First-principles data

compound	space group	system	functional	remark	result
beta-K2SO4-type Ba<sub>2</sub>O<sub>4</sub>Si	-	Nb<sub>Si</sub>, 1 in 4	vdW-DF-cx	-	total magnetization of the cell 0.999 μB; largest single-site spin moment (m<sub>max</sub>) 0.466 μB
fluorite O<sub>2</sub>U	-	N<sub>O</sub>, 1 in 16	HSE06	-	total magnetization of the cell 15 μB; largest single-site spin moment (m<sub>max</sub>) 1.643 μB
monoclinic At<sub>6</sub>LaLi<sub>3</sub>	C2	neutral V<sub>Li</sub> (site 2 of 3), 30-atom cell	r2SCAN	-	total magnetization of the cell 0.996 μB; largest single-site spin moment (m<sub>max</sub>) 0.137 μB
trigonal CsMo<sub>2</sub>O<sub>8</sub>Sc	P-3m1	Ta<sub>Mo</sub>, 1 in 6	r2SCAN	-	total magnetization of the cell 1 μB; largest single-site spin moment (m<sub>max</sub>) 0.476 μB
orthorhombic Ca<sub>3</sub>OSi	Imma	C<sub>O</sub>, 1 in 6	r2SCAN	doubtful: the moment doesn't fit the electron count, so bands are partly filled on this k-mesh	total magnetization of the cell 0.890 μB; largest single-site spin moment (m<sub>max</sub>) 0.542 μB
orthorhombic BiFeO<sub>4</sub>	Cmmm	neutral V<sub>O</sub> (4-fold site), 24-atom cell	HSE12	doubtful: a label or description may not fit the structure that was computed	total magnetization of the cell 20 μB
orthorhombic ordered Sn<sub>0.75</sub>Ge<sub>0.25</sub>O<sub>2</sub>	C222	neutral V<sub>Sn</sub> (site 1 of 2), 36-atom cell	LDA	-	total magnetization of the cell 3.997 μB; largest single-site spin moment (m<sub>max</sub>) 0.578 μB
CsVF3	Pm-3m	neutral V vacancy, 40-atom cell	r2SCAN+D3(BJ)	-	total magnetization of the cell 1.052 μB; largest single-site spin moment (m<sub>max</sub>) 2.456 μB